Compound  Space group  Functional  V/N [A^3/atom]
orthorhombic CsRbMg₄Hg₄As₆  No. 69  DFT-HSE06  27.2
rhombohedral Ta₅W₃  No. 155  EAM (force field)  17.4
Hf2In4Ga  P4/mbm  DFT-r2SCAN  22.2
trigonal CdHg₅Te₆  No. 157  PET-OMAD-S (machine-learned potential)  34.6